First-principles data

DFT-r2SCAN run on ScRu3C (Pm-3m) finished: density = 8.96 g/cm3, energy above the lowest-energy combination of other phases = -8 meV atom⁻¹, cohesive energy = 6.41 eV per atom, total DOS at the Fermi energy = 0.46 per eV per atom
r2SCAN+rVV10 run on hexagonal YAlO3 (P63/mmc), (20-21) surface (remark: may be polar) finished: surface formation energy = 1.31 J/m^2
rev-vdW-DF2 run on PbBrCl3 (I4mm) finished: volume per atom = 28.9 A^3/atom
DFT-r2SCAN run on BaCu (P63/mmc) finished: density = 4.65 g/cm3, cohesive energy = 3.01 eV per atom, total DOS at the Fermi energy = 0.53 per eV per atom
DFT-HSE06 run on K4SnO4 (P-1) finished: theoretical lowest direct bandgap = 4.07 eV
r2SCAN+rVV10 run on MgRh3H4 (Pm-3m) finished: magnetic moment per atom = 0.00 μB per atom
VASP (PBE) run on 0.7 µm layer of doped (1 × 10¹⁵/cm³) Al3InAs4 finished: breakdown voltage = 30.7 V, common logarithm of the tunnelling current at the onset of breakdown = -10.6 A/cm², impact-ionization threshold energy of electrons Eth,e = 2.66 eV, electron drift velocity vd at breakdown = 0.582 10⁷ cm/s, electric field F at αh = 10⁴ cm⁻¹ = 0.480 MV/cm
vdW-DF3-opt2 run on HgW2Te4 (Pm) finished: density = 9.12 g/cm3, energy above the lowest-energy combination of other phases = 40 meV atom⁻¹, total DOS at the Fermi energy = 0.13 per eV per atom